First-principles data

- one Sb atom on free-standing monolayer 1T-ZrS2 with two S vacancies, one in each face and as close as they can be, at the transition state for passing through: r²SCAN+rVV10 distance from the sheet's mid-plane 0.00 Å, Bader charge of Sb -0.40 e, Hirshfeld moment of Sb 0.01 μB, net spin moment 1 μB, shortest Sb-Zr distance 2.69 Å, deformation energy of the sheet 1.32 eV
- amorphous 3:1:1 indium-gallium-zinc oxide, H atom (of a hydroxyl; nearest O at 0.968 and 2.78 Å; its O has In at 2.25 Å (which has 6 O), In at 2.37 Å (6 O)) at interstitial H (charge -1; as a hydroxyl; nearest metals In at 2.7 Å, In at 2.7 Å, In at 3.0 Å, In at 3.3 Å and In at 3.5 Å): LAK on r²SCAN geometries (remark: such values missed their lab check, which had only other elements; a learned potential made the glass; it may ionize in a larger cell; metals trap two of the electrons, and in HSE06 such forms are almost never as stable as charge +1) quadrupole coupling C_Q of ²H 0.302 MHz, field-gradient asymmetry η 0.08